trigonal SrGeIrO6 (space group P-31c, trigonal), temp. 300 K by r²SCAN → cubic anharmonic force as a percentage of the harmonic force at classical thermal displacements 14, percentage contribution of four-phonon processes to the scattering of heat-carrying phonons 5, coherence contribution to lattice thermal conductivity in percent 3
hexagonal nickel selenide, temp. 600 K by r²SCAN → cubic anharmonic force as a percentage of the harmonic force at classical thermal displacements 28, percentage contribution of four-phonon processes to the scattering of heat-carrying phonons 23, coherence contribution to lattice thermal conductivity in percent 8
tetragonal Cu6TiMoSe8 (space group P-42m, tetragonal), temp. 300 K by r²SCAN → cubic anharmonic force as a percentage of the harmonic force at classical thermal displacements 20, percentage contribution of four-phonon processes to the scattering of heat-carrying phonons 9, coherence contribution to lattice thermal conductivity in percent 2
monoclinic La3AsO3 (space group C2/m, monoclinic), temp. 300 K by r²SCAN → cubic anharmonic force as a percentage of the harmonic force at classical thermal displacements 16, percentage contribution of four-phonon processes to the scattering of heat-carrying phonons 7, coherence contribution to lattice thermal conductivity in percent 10
RhAsS (space group Pca21), at 300 K by r²SCAN → cubic anharmonic force as a percentage of the harmonic force at classical thermal displacements 11, percentage contribution of four-phonon processes to the scattering of heat-carrying phonons 2, coherence contribution to lattice thermal conductivity in percent 0.00
orthorhombic-I hafnium oxide (space group Pbca, orthorhombic), temp. 600 K by r²SCAN → cubic anharmonic force as a percentage of the harmonic force at classical thermal displacements 17, percentage contribution of four-phonon processes to the scattering of heat-carrying phonons 5, coherence contribution to lattice thermal conductivity in percent 11
Sc2Te3 (space group P21/m), at 300 K by r²SCAN+rVV10 → cubic anharmonic force as a percentage of the harmonic force at classical thermal displacements 19, percentage contribution of four-phonon processes to the scattering of heat-carrying phonons 5, coherence contribution to lattice thermal conductivity in percent 3
rhombohedral CrMoO3 (space group R-3, rhombohedral), temp. 300 K by r²SCAN+U → cubic anharmonic force as a percentage of the harmonic force at classical thermal displacements 15, percentage contribution of four-phonon processes to the scattering of heat-carrying phonons 2, coherence contribution to lattice thermal conductivity in percent 1
hexagonal lutetium oxide, temp. 300 K by r²SCAN → cubic anharmonic force as a percentage of the harmonic force at classical thermal displacements 15, percentage contribution of four-phonon processes to the scattering of heat-carrying phonons 14, coherence contribution to lattice thermal conductivity in percent 6
orthorhombic Ti6Ge5 (space group Ibam, orthorhombic), temp. 600 K by r²SCAN → cubic anharmonic force as a percentage of the harmonic force at classical thermal displacements 19, percentage contribution of four-phonon processes to the scattering of heat-carrying phonons 12, coherence contribution to lattice thermal conductivity in percent 14
rhombohedral BiSiSe3 (space group R-3, rhombohedral), temp. 300 K by r²SCAN+rVV10 → cubic anharmonic force as a percentage of the harmonic force at classical thermal displacements 17, percentage contribution of four-phonon processes to the scattering of heat-carrying phonons 7, coherence contribution to lattice thermal conductivity in percent 5
CdGa4As4S (space group R3m), at 600 K by r²SCAN → cubic anharmonic force as a percentage of the harmonic force at classical thermal displacements 24, percentage contribution of four-phonon processes to the scattering of heat-carrying phonons 23, coherence contribution to lattice thermal conductivity in percent 2
Mg3HgO4 (space group Cmmm), at 300 K by r²SCAN → cubic anharmonic force as a percentage of the harmonic force at classical thermal displacements 16, percentage contribution of four-phonon processes to the scattering of heat-carrying phonons 13, coherence contribution to lattice thermal conductivity in percent 19
tetragonal AlCrSbO6 (space group P42nm, tetragonal), temp. 300 K by r²SCAN+U → cubic anharmonic force as a percentage of the harmonic force at classical thermal displacements 12, percentage contribution of four-phonon processes to the scattering of heat-carrying phonons 2, coherence contribution to lattice thermal conductivity in percent 3
tetragonal VPt8 (space group I4/mmm, tetragonal), temp. 600 K by r²SCAN → cubic anharmonic force as a percentage of the harmonic force at classical thermal displacements 23, percentage contribution of four-phonon processes to the scattering of heat-carrying phonons 11
rhombohedral Ca3SeO6 (space group R-3, rhombohedral), temp. 300 K by r²SCAN → cubic anharmonic force as a percentage of the harmonic force at classical thermal displacements 12, percentage contribution of four-phonon processes to the scattering of heat-carrying phonons 3, coherence contribution to lattice thermal conductivity in percent 5